Pb₂NbRuO₆ [P4/mmm, #123]; optB86b-vdW; density of states within about 0.2 eV of the Fermi level: 0.302 states/eV per atom; spin polarisation near the Fermi level: -42.58 %; largest spin moment on one atom: 0.822 μB
HfZr2C3 [P-3m1]; WC; density of states within about 0.2 eV of the Fermi level: 0.149 states/eV per atom